Simulation summary

compound & space group & method & remark & result \\
\hline
K1 O4 P1 Tl2 & Pmn2_1 & DFT-HSE06 & - & calculated layer band gap 3.88 eV \\
P2 S6 Zn2 & P-1 & DFT-HSE06 & - & calculated layer band gap 4.16 eV \\
Mo1 O4 Zn1 & C2/c & DFT-HSE06 & - & calculated layer band gap 4.51 eV \\
CrCl3 & R-3 & DFT-HSE06 & - & calculated layer band gap 4.09 eV \\
Au1 F6 Ti1 & C2/m & DFT-HSE06 & - & calculated layer band gap 3.00 eV \\
Au1 Te2 Y1 & R3m & DFT-HSE06 & - & calculated layer band gap 1.49 eV \\
S1 Te1 Zr1 & P3m1 & DFT-HSE06 & - & calculated layer band gap 0.43 eV \\
Ge1 I2 La2 & R-3m & DFT-HSE06 & - & calculated layer band gap 0.73 eV \\
Al2 S1 Se2 & C2/m & DFT-HSE06 & - & calculated layer band gap 3.06 eV \\
C9H10NO9Sm & P-1 & r²SCAN+rVV10 & 4f levels left out & calculated layer band gap 3.15 eV; calculated layer least direct gap 3.17 eV \\
Se12 Ta7 & C2/m & r²SCAN+rVV10 & - & calculated layer band gap 0.00 eV \\
Ba3 Bi2 S4 Te2 & R-3m & r²SCAN+rVV10 & - & calculated layer band gap 1.59 eV; calculated layer least direct gap 1.86 eV; calculated layer band gap with spin-orbit coupling 0.86 eV \\
MoTe2 & P63/mmc & DFT-HSE06 & - & calculated layer band gap 1.50 eV \\
Mn1 S6 Ti2 & C2/m & DFT-HSE06 & - & calculated layer band gap 0.70 eV \\
Al1 Ga2 Te3 & C2/m & DFT-HSE06 & - & calculated layer band gap 2.29 eV \\
F2 O6 P2 Ti1 & P-3 & r²SCAN+rVV10 & - & calculated layer band gap 3.75 eV; calculated layer least direct gap 3.76 eV \\
C7H7AgO3S & P21/c & DFT-HSE06 & - & calculated layer band gap 4.76 eV \\
Ba2 Ni1 Ru1 Si2 & P-4m2 & r²SCAN+rVV10 & - & calculated layer band gap 0.00 eV \\
Ca2 Cl2 S1 & R-3m & DFT-HSE06 & - & calculated layer band gap 4.91 eV \\
Bi1 Cl1 Hg1 O2 & P2_1/m & DFT-HSE06 & - & calculated layer band gap 3.94 eV \\
O5 V2 & P2_1/m & r²SCAN+rVV10 & - & calculated layer band gap 1.93 eV; calculated layer least direct gap 2.17 eV \\
Pb2Sb2Te5 & P-3m1 & DFT-HSE06 & - & calculated layer band gap 1.12 eV \\
NaGa2PaCl8 & P2/m & r²SCAN+rVV10 & - & calculated layer band gap 1.02 eV; calculated layer least direct gap 1.02 eV \\
Bi2 Sn2 Te5 & P-3m1 & DFT-HSE06 & - & calculated layer band gap 0.82 eV \\
Cl3 I4 S1 Sb3 & P3m1 & DFT-HSE06 & - & calculated layer band gap 2.36 eV \\
S3 Sn2 & P2_1/m & DFT-HSE06 & - & calculated layer band gap 1.72 eV \\
F8 In2 Zn3 & C2/m & DFT-HSE06 & - & calculated layer band gap 4.61 eV \\
N1 O4 Y1 & Aem2 & DFT-HSE06 & - & calculated layer band gap 4.78 eV \\
C20H20MnN2O8 & P-1 & DFT-HSE06 & - & calculated layer band gap 2.31 eV \\
Br3 Cd2 F1 & C2/m & DFT-HSE06 & - & calculated layer band gap 4.49 eV \\
Ag1 Cl6 Ir1 & C2 & DFT-HSE06 & - & calculated layer band gap 0.71 eV \\
CaSn2P2 & P63/mmc & DFT-HSE06 & - & calculated layer band gap 1.67 eV \\